Fe₂CoNi₈ (space group C2/m) was studied in r²SCAN with spin–orbit coupling, where its μ_orb of Fe (spins ∥ [1 0 0.13]) equals 0.052 μB, its μ_orb of Co (spins ∥ [1 0 0.13]) equals 0.066 μB and its orbital moment μL of Fe for b-axis magnetisation equals 0.052 μB.
Na₂LiMnAs₂ (space group Ibam) was studied in r²SCAN with spin–orbit coupling, where its Mn orbital moment for magnetization along the c axis equals 0.020 μB, its As orbital moment for magnetization along the c axis equals 0.014 μB, its orbital moment μL of Mn for spins parallel to the a axis equals 0.020 μB and its orbital moment μL of As for spins parallel to the a axis equals 0.012 μB.
NiSe₄ (space group P2₁/c) was studied in r²SCAN with spin–orbit coupling, where its μ_orb of Ni (spins ∥ [−0.05 0 1]) equals 0.024 μB and its μ_orb of Ni (spins ∥ [1 0 0.08]) equals 0.037 μB.
YCrBr₆ (space group C2) was studied in r²SCAN with spin–orbit coupling, where its μ_orb of Cr (spins ∥ [1 0 0.90]) equals 0.015 μB.
Within r²SCAN with spin–orbit coupling, Fe₂Rh₆Pt (space group C2/m) is found to have an orbital moment μL of Fe for b-axis magnetisation of 0.058 μB and a μ_orb of Fe (spins ∥ [0.22 0 1]) of 0.062 μB.
Within r²SCAN with spin–orbit coupling, Sc2MnSnC (space group P4/mmm) is found to have a Mn orbital moment for magnetization along the c axis of 0.021 μB and an orbital moment μL of Mn for spins parallel to the a axis of 0.009 μB.
ScMn₂Pd₈ (space group C2/m) was studied in r²SCAN with spin–orbit coupling, where its orbital moment μL of Mn for b-axis magnetisation equals 0.016 μB and its μ_orb of Mn (spins ∥ [−0.21 0 1]) equals 0.015 μB.
Ti₄Co₃Ir (space group R3̄m) was studied in r²SCAN with spin–orbit coupling, where its Ir orbital moment for magnetization along the c axis equals 0.019 μB and its orbital moment μL of Ir for spins parallel to the a axis equals 0.019 μB.